crystal, space group, case, theory, remark, result
carborundum, "P6₃mc, hexagonal", "F on C's site at the Si core of the basal 30° Shockley partial, 4H polytype, Burgers vector 1/3⟨1-100⟩, line along ⟨11-20⟩, glide plane (0001), core structure: glide set, with its core atoms paired along the line, one defect per 12.3 Å of line", HSE06 on r²SCAN geometries, the same calculation in r2SCAN missed its lab check in Si, "defect–dislocation interaction energy at defect charge q = +1, with attraction counted as positive 1.81 eV; defect–dislocation interaction energy at defect charge q = -1, with attraction counted as positive 2.95 eV"
molybdenum, "Im3̄m, cubic", "interstitial H at the 1/2⟨111⟩ 71° mixed dislocation, b = 1/2⟨111⟩, line direction ⟨111⟩, slip plane (110), defect spacing of 8.1 Å along the line", DFT-PBEsol, the same calculation in r2SCAN missed its lab check in other metals, dislocation binding energy Eb (Eb > 0 means attraction) 0.72 eV
gallium monoarsenide, "F4̄3m, cubic", "S on As's site at the Ga core of the 30° Shockley partial, Burgers vector 1/6⟨112⟩, line along ⟨110⟩, glide plane (111), core structure: glide set, with its core atoms paired along the line, one defect per 16.0 Å of line", DFT-r2SCAN, "this method missed its lab check in Si; includes the potential of a charged line, which depends on the cell", "defect–dislocation interaction energy at defect charge q = +1, with attraction counted as positive 0.45 eV"
wolfram, "Im3̄m, cubic", "P on W's site at the 1/2⟨111⟩ 71° mixed dislocation, b = 1/2⟨111⟩, line direction ⟨111⟩, slip plane (110), defect spacing of 8.2 Å along the line", DFT-PBEsol, the same calculation in r2SCAN missed its lab check, dislocation binding energy Eb (Eb > 0 means attraction) 1.98 eV
germanium, "Fd3̄m, cubic", "Sn on Ge's site at the Lomer edge dislocation, Burgers vector 1/2⟨110⟩, line along ⟨110⟩, glide plane (001), core structure: 5/7 ring, one defect per 16.1 Å of line", HSE06 on r²SCAN geometries, the same calculation in r2SCAN missed its lab check in Si; an electronic state is unsure; the crystal between the cell's cores is strongly sheared, "defect–dislocation interaction energy at defect charge q = 0, with attraction counted as positive 0.67 eV"
elemental silicon, "Fd3̄m, cubic", "V on Si's site at the 30° Shockley partial, Burgers vector 1/6⟨112⟩, line along ⟨110⟩, glide plane (111), core structure: glide set, with its core atoms paired along the line, one defect per 15.4 Å of line", HSE06 on r²SCAN geometries, the same calculation in r2SCAN missed its lab check; for the charge and state that HSE06 prefers, "defect–dislocation interaction energy at defect charge q = -1, with attraction counted as positive 0.53 eV; defect–dislocation interaction energy at defect charge q = 0, with attraction counted as positive 0.85 eV"
gallium mononitride, "P6₃mc, hexagonal", "Al on Ga's site at the threading edge (a-type) dislocation, Burgers vector 1/3⟨11-20⟩, line along [0001], glide plane (1-100), core structure: 8 ring, one defect per 10.4 Å of line", HSE06 on r²SCAN geometries, "the same calculation in r2SCAN missed its lab check in Si; the clean core has a lower form, which was corrected for; the core shifts or is rebuilt, so it depends on the defects' spacing", "defect–dislocation interaction energy at defect charge q = 0, with attraction counted as positive 0.23 eV"
AlN, P63mc, "Al vacancy at the threading mixed (a+c) dislocation, Burgers vector 1/3⟨11-23⟩, line along [0001], glide plane (1-100), lowest core structure found, one defect per 10.0 Å of line", DFT-r2SCAN, "this method missed its lab check in Si; the core shifts or is rebuilt, so it depends on the defects' spacing; may not be converged with the cell's size", "Eb to the dislocation (Eb > 0 attractive), EF − E_VBM = 0.9 eV 6.43 eV; Eb to the dislocation (Eb > 0 attractive), EF − E_VBM = 3.58 eV 4.53 eV"
Ru, P63/mmc, "Os on Ru's site at the prismatic ⟨a⟩ edge dislocation, Burgers vector 1/3⟨11-20⟩, line along [0001], glide plane (1-100), one defect per 8.5 Å of line", RPBE on PBEsol geometries, the same calculation in r2SCAN missed its lab check in other metals, dislocation binding energy Eb (Eb > 0 means attraction) 0.02 eV
Co, P63/mmc, "Zn on Co's site at the basal ⟨a⟩ edge dislocation, Burgers vector 1/3⟨11-20⟩, line along ⟨1-100⟩, glide plane (0001), one defect per 8.7 Å of line", RPBE, the same calculation in r2SCAN missed its lab check in other metals, dislocation binding energy Eb (Eb > 0 means attraction) 0.23 eV
Al, Fm-3m, "Ti on Al's site at the 1/2⟨110⟩ edge dislocation, Burgers vector 1/2⟨110⟩, line along ⟨112⟩, glide plane (111), one defect per 9.8 Å of line", DFT-PBEsol, "the same calculation in r2SCAN missed its lab check; only the best place tried, as it's hardly bound or is repelled", dislocation binding energy Eb (Eb > 0 means attraction) -0.01 eV
elemental tantalum, "Im3̄m, cubic", "interstitial C at the 1/2⟨111⟩ screw dislocation, 1/2⟨111⟩ dislocation, line along ⟨111⟩, one defect every 8.5 Å along the dislocation", RPBE on PBEsol geometries, the same calculation in r2SCAN missed its lab check, dislocation binding energy Eb (Eb > 0 means attraction) 0.42 eV